Computed values

When Ca4CeNp3N8 [R-3m] is calculated with r2SCAN, the μ_0M is 0.43 T and the spin polarization at the Fermi level is 100 %.
When C2H6ONCl [P2_1/m] is calculated with r²SCAN+rVV10, the C46 is 1.1 GPa.